Al diffusion along the Σ7 (321)[-111] symmetric tilt grain boundary in bcc Mo / PBEsol (remark: the same calculation in r2SCAN missed its lab check) / ΔE_sub of Al relative to the most stable Al state there: 0.00 eV / energy of the Al_Mo–v_Mo pair above the most favourable Al configuration there: 1.47 eV / Al interstitial(cy) energy relative to the Al ground-state configuration there: 1.47 eV
Al diffusion along the Σ11 (113)[1-10] symmetric tilt grain boundary in fcc Ir / RPBE (remark: the same calculation in r2SCAN missed its lab check) / ΔE_sub of Al relative to the most stable Al state there: 0.00 eV / energy of the Al_Ir–v_Ir pair above the most favourable Al configuration there: 1.26 eV